Computed values

1. reconstructed SiO₂ (α-cristobalite) (101) with NH₂, after adsorbing 4.9 HCl per nm², surface unit cell of 1.63 nm²: r2SCAN+rVV10 (remark: the surface is metastable, as it has a lower form) back-bond scission count per cell 0
2. tungsten carbide (space group #187), Ta solute, chemical potentials bounded by the elemental phases or spontaneous vacancy formation, competing compounds not considered: PBEsol on r2SCAN geometries (remark: not checked against measurements; this route is in doubt) equilibrium interstitial diffusion activation energy Q in the W-rich limit, measured from its lowest-energy site 15.23 eV, equilibrium interstitial diffusion activation energy Q in the C-rich limit, measured from its lowest-energy site 15.72 eV